Relaxed structures from a DFT study of an extra O atom in amorphous Al60Ti40

They can include metastable forms, forms that only their symmetry keeps from distorting, and reference structures, such as a clean host or a free molecule. Many lattices were held, and may come from another functional. Learned potentials proposed many of the starting structures, and made any amorphous part.

A cell of the glass with one added O atom (60 Al, 1 O and 40 Ti atoms), relaxed in r2SCAN:
101
Lattice="11.798 0.0492 0.2584 0.0473 12.0087 0.0142 0.26 0.0121 11.5591" pbc="T T T"
Ti 2.171 7.668 0.377
Al 6.163 10.476 0.542
Al 0.648 0.355 0.708
Ti 4.782 2.923 0.78
Al 11.693 5.889 0.851
Ti 2.359 4.681 1.049
Al 6.187 7.763 1.37
Ti 8.546 9.349 1.36
O 4.288 4.7 1.509
Al 10.975 8.277 1.639
Al 1.164 9.829 1.599
Al 8.564 6.711 1.715
Al 9.681 4.392 1.751
Al 3.92 9.742 1.927
Al 2.426 2.076 2.102
Ti 6.135 5.106 2.073
Al 7.967 11.906 2.171
Al 10.51 1.916 2.301
Ti 7.53 2.518 2.266
Ti 10.606 11.162 2.438
Ti 5.017 0.566 2.452
Al 3.824 6.982 2.561
Ti 0.484 4.009 2.781
Ti 1.098 6.801 2.854
Al 2.361 11.662 2.939
Al 6.387 9.999 3.164
Ti 3.368 4.249 3.51
Ti 10.233 6.528 3.745
Al 8.05 4.899 3.825
Ti 2.38 8.934 3.923
Ti 7.484 7.579 3.986
Al 5.544 2.85 4.094
Al 8.809 10.097 4.083
Ti 0.214 1.153 4.204
Al 11.368 9.204 4.152
Al 9.32 0.872 4.37
Ti 10.296 3.516 4.62
Al 4.308 10.792 4.602
Ti 6.581 0.45 4.715
Al 5.548 5.616 4.652
Al 4.947 8.201 4.712
Ti 3.284 1.379 4.879
Al 2.705 6.572 5.067
Al 0.186 5.596 5.195
Al 1.434 10.899 5.441
Al 7.794 2.875 5.508
Al 1.38 3.276 5.473
Ti 6.789 9.762 5.845
Al 9.431 8.225 6.022
Ti 0.625 8.24 6.129
Al 3.923 3.803 6.233
Ti 9.143 5.455 6.206
Ti 10.377 10.94 6.199
Ti 6.895 7.18 6.612
Ti 3.258 8.923 6.692
Ti 9.746 1.716 6.868
Al 5.063 11.67 6.872
Al 0.612 0.978 6.958
Al 6.392 4.608 7.061
Al 4.366 6.347 7.081
Al 7.851 11.898 7.082
Ti 6.055 2.068 7.449
Al 11.219 3.951 7.377
Ti 1.819 5.529 7.509
Al 3.172 1.701 7.746
Al 11.099 6.562 7.848
Al 8.075 9.45 8.066
Al 1.085 10.283 8.066
Al 5.448 8.847 8.194
Ti 8.618 3.907 8.475
Al 10.592 9.134 8.479
Al 8.655 6.671 8.729
Al 10.554 11.766 8.843
Al 1.326 3.26 8.893
Al 3.578 11.266 8.944
Ti 4.074 4.215 9.008
Al 6.057 6.233 9.124
Al 3.284 7.331 9.242
Al 8.128 1.291 9.254
Al 10.712 2.3 9.443
Ti 6.242 11.162 9.411
Ti 0.616 7.738 9.553
Ti 1.182 0.582 9.654
Al 4.894 1.518 9.821
Ti 10.775 5.063 10.012
Al 6.502 3.544 10.063
Al 1.846 5.422 10.221
Ti 7.185 8.36 10.374
Al 8.689 10.576 10.444
Al 2.106 9.967 10.537
Al 4.633 9.058 10.815
Al 9.899 7.707 10.876
Al 2.76 2.386 11.001
Ti 7.817 5.648 11.13
Al 8.936 3.132 11.214
Ti 11.319 10.178 11.183
Ti 4.848 6.098 11.461
Ti 10.034 0.601 11.559
Al 6.843 1.046 11.636
Ti 3.919 11.813 11.644
Ti 11.981 3.125 11.73

A cell of the glass with one added O atom (60 Al, 1 O and 40 Ti atoms), relaxed in r2SCAN:
101
Lattice="11.6232 -0.1235 -0.0009 -0.1249 11.9478 0.0285 -0.003 0.0276 11.9015" pbc="T T T"
Al 4.903 6.389 0.027
Al 3.738 2.105 0.098
Ti 9.991 6.2 0.093
Al 8.446 1.574 0.783
Al 0.885 5.127 0.804
Al 6.497 4.476 0.925
Al 1.188 2.379 1.107
Ti 3.451 4.406 1.286
Ti 2.08 9.701 1.34
Al 3.956 11.834 1.439
Al 4.803 9.012 1.497
Ti 5.856 2.031 1.701
Al 2.876 7.144 1.676
Ti 7.763 8.83 1.735
Al 0.511 11.751 1.654
Al 9.552 11.165 1.798
Al 10.946 8.829 1.887
Al 6.669 11.434 1.881
Al 10.276 4.492 2.388
Ti 10.56 1.679 2.62
Ti 5.566 6.518 2.626
Al 9.346 6.816 2.657
Al 3.312 2.12 2.842
O 7.497 6.958 2.868
Ti 0.565 6.612 3.034
Ti 1.014 3.819 3.372
Al 5.16 3.785 3.491
Al 7.85 1.538 3.6
Ti 7.635 4.895 3.607
Al 3.493 10.519 3.658
Al 3.145 5.469 3.786
Al 5.974 9.664 3.811
Al 1.502 8.865 3.923
Ti 11.477 10.746 4.075
Ti 5.366 0.767 4.216
Al 1.075 1.352 4.159
Ti 8.378 10.624 4.208
Ti 3.955 7.928 4.288
Al 10.294 8.385 4.474
Al 9.458 3.194 4.783
Ti 7.577 7.737 4.776
Ti 10.324 5.697 4.911
Al 10.051 0.682 5.005
Al 5.46 5.619 5.249
Al 2.988 0.18 5.534
Ti 3.002 3.118 5.476
Al 1.228 5.191 5.536
Ti 6.503 3.123 5.807
Ti 0.628 7.619 6.198
Ti 5.036 10.601 6.152
Ti 0.092 2.96 6.288
Al 7.943 5.577 6.295
Ti 7.512 0.658 6.393
Al 2.841 9.22 6.366
Al 0.642 0.117 6.496
Ti 9.997 10.255 6.469
Al 3.253 6.382 6.625
Al 5.451 7.855 6.591
Al 7.476 9.863 6.683
Al 4.798 1.288 6.912
Al 9.572 7.534 6.93
Al 10.039 0.912 7.486
Ti 8.855 3.286 7.455
Al 10.948 5.252 7.462
Al 4.432 3.987 7.697
Al 0.649 9.719 7.675
Al 2.019 1.908 7.952
Ti 1.873 4.622 8.184
Ti 2.927 11.32 8.311
Al 6.787 4.868 8.495
Ti 7.319 7.865 8.488
Al 6.624 2.241 8.649
Al 4.605 9.176 8.678
Al 2.066 7.526 8.795
Al 6.296 11.29 8.805
Al 9.105 10.106 9.059
Al 10.938 2.742 9.174
Ti 4.784 6.586 9.203
Ti 0.02 11.847 9.186
Al 9.191 5.692 9.262
Ti 10.893 7.886 9.302
Al 4.046 1.553 9.535
Ti 8.721 0.868 9.691
Al 0.127 5.473 10.117
Al 1.411 9.784 10.134
Ti 1.695 3.111 10.544
Ti 5.051 3.932 10.5
Ti 8.082 3.445 10.619
Al 2.777 5.601 10.691
Al 7.155 6.141 10.804
Al 4.291 10.921 10.796
Al 8.727 8.317 10.928
Ti 6.11 8.8 10.979
Ti 3.397 8.445 11.066
Ti 1.96 0.198 11.179
Ti 6.279 1.013 11.166
Ti 10.787 10.105 11.405
Al 8.056 10.879 11.512
Ti 10.84 0.91 11.557
Al 10.541 3.497 11.826
Al 0.749 7.758 11.796

A cell of the glass with one added O atom (60 Al, 1 O and 40 Ti atoms), relaxed in r2SCAN:
101
Lattice="11.991 -0.2437 -0.1009 -0.2432 12.0765 0.072 -0.0909 0.0735 11.3782" pbc="T T T"
Ti 9.823 -0.049 -0.053
Ti 6.568 4.826 -0.01
Ti 5.158 1.449 0.103
Ti 3.132 4.439 0.076
Al 0.682 5.89 0.185
Ti 10.706 9.8 0.599
Al 7.854 9.592 0.773
Al 0.93 3.024 0.864
Ti 2.834 7.413 0.986
Ti 5.691 7.924 1.172
Al 5.366 10.801 1.239
Al 3.11 0.031 1.322
Al 1.377 9.681 1.29
Al 8.259 6.58 1.394
Ti 0.281 0.41 1.67
Al 10.932 4.489 1.743
Ti 11.238 7.252 1.656
Al 7.493 0.737 1.847
Ti 10.134 1.887 1.97
Al 5.804 3.128 2.047
Al 8.333 3.874 1.997
Al 4.625 5.561 1.969
Ti 3.132 2.621 2.295
Ti 1.996 5.199 2.541
Al 9.458 11.291 2.527
Al 9.193 8.568 3.021
Al 3.964 9.561 3.027
Al 11.721 9.843 3.174
Ti 5.121 0.454 3.323
Al 0.411 2.928 3.33
Al 1.434 7.871 3.32
Ti 6.803 5.387 3.578
Ti 7.018 10.467 3.613
Al 2.059 0.56 3.727
Al 9.398 6.004 3.722
Al 6.462 7.953 3.658
Al -0.121 5.684 4.045
Ti 3.879 7.061 4.14
Al 11.273 0.56 4.207
Al 4.393 4.432 4.349
Ti 9.734 3.25 4.403
Ti 8.538 0.591 4.47
Al 6.784 2.737 4.491
Ti 11.163 7.901 5.015
Al 9.7 10.259 4.956
Ti 1.872 4.022 5.17
Ti 3.803 2.035 5.286
Al 2.493 9.105 5.543
Ti 8.269 7.842 5.606
Ti 5.237 9.483 5.595
Al 3.371 11.542 5.639
Al 1.636 6.652 5.706
Al 5.793 6.589 5.918
Ti 6.08 0.514 6.018
Al 0.157 10.543 5.953
Al 7.966 4.803 6.157
Ti 10.643 5.504 6.233
Al 11.633 2.61 6.261
Al 1.426 0.927 6.356
Al 7.834 10.545 6.529
O 9.887 7.32 6.646
Al 8.384 2.147 6.693
Ti 10.539 0.127 6.799
Al 5.603 3.254 6.907
Ti 3.582 5.142 7.012
Al 0.855 4.963 7.486
Ti 3.78 7.71 7.545
Ti 10.288 9.042 7.472
Al 0.909 8.275 7.669
Al 2.322 2.913 7.804
Al 6.592 8.403 7.846
Al 3.866 10.252 7.883
Ti 3.967 0.927 7.961
Ti 10.26 3.691 8.264
Ti 8.74 6.493 8.254
Ti 1.318 10.978 8.321
Al 6.16 11.157 8.323
Al 5.879 5.751 8.394
Al 6.431 1.631 8.835
Ti 0.159 1.471 8.908
Al 7.689 3.972 8.867
Al 9.139 0.955 8.962
Al 11.322 6.089 9.059
Al 10.774 10.875 9.292
Al 4.616 3.455 9.446
Ti 8.357 9.887 9.443
Al 2.091 6.458 9.46
Al 0.777 3.935 9.81
Al 2.821 9.068 10.065
Ti 5.468 9.477 10.243
Al 3.652 11.511 10.245
Al 4.514 6.814 10.348
Al 7.186 7.378 10.349
Ti 0.269 8.67 10.32
Ti 2.511 1.798 10.441
Al 9.735 7.744 10.555
Al 10.575 2.5 10.729
Al 6.905 11.891 10.719
Ti 9.335 5.014 10.807
Al 0.808 11.508 10.833
Ti 7.89 2.425 11.064
